Computed values

TiCu4ZnAl2 (P4/mmm), neutral Cu vacancy, 32-atom cell
functional: r²SCAN
mean outward shift of the defect site's first shell of neighbours: -0.025 Å
largest shift of a host atom: 0.188 Å

Pd3Te8 (R-3), neutral Te-on-Pd antisite, 33-atom cell
functional: r²SCAN
mean outward shift of the defect site's first shell of neighbours: 0.277 Å
largest shift of a host atom: 0.336 Å